Computed values

[DFT (r2SCAN)] Sr5(PO4)3Cl (strontium chlorophosphate) (P63/m): Pugh ratio (K/G) = 1.80, v_l = 5.65 km s⁻¹, transverse sound velocity = 3.19 km s⁻¹, mean acoustic wave velocity = 3.55 km s⁻¹, Debye temperature = 433 K, minimum lattice contribution to the thermal conductivity = 1.1 W/(m·K)
[DFT (r2SCAN)] Ti3Pt4Si4 (Immm) (remark: metallic, and in good metals electrons carry most of the heat): Pugh ratio (K/G) = 2.39, v_l = 5.41 km s⁻¹, transverse sound velocity = 2.81 km s⁻¹, mean acoustic wave velocity = 3.14 km s⁻¹, Debye temperature = 377 K, minimum lattice contribution to the thermal conductivity = 1.0 W/(m·K)
[r²SCAN+rVV10] CuInTeS (Cc): Pugh ratio (K/G) = 2.59, v_l = 4.12 km s⁻¹, transverse sound velocity = 2.08 km s⁻¹, mean acoustic wave velocity = 2.33 km s⁻¹, Debye temperature = 237 K, minimum lattice contribution to the thermal conductivity = 0.54 W/(m·K)
[r²SCAN+rVV10] C7H14Ag2N4S2 (P-1): Pugh ratio (K/G) = 2.60, v_l = 3.23 km s⁻¹, transverse sound velocity = 1.63 km s⁻¹, mean acoustic wave velocity = 1.82 km s⁻¹, Debye temperature = 249 K, minimum lattice contribution to the thermal conductivity = 0.76 W/(m·K)